Calculated properties

According to SCAN, As2 In4 N1 P1 (space group Cm, #8) (remark: doubtful: it includes the strain energy of another functional's geometry) has a configurational energy relative to the ordered Pm structure containing 62% unlike pairs of 15.13 meV per atom.